DFT results

| formula | space group | system | theory | mean B–N distance (defect B to 3 N neighbours) [Å] |
|---|---|---|---|---|
| wurtzite AlN | P63mc | B on Al's site next to a vacancy of N, charge 0, Cs symmetry | RPBE at r2SCAN's lattice | 1.610 |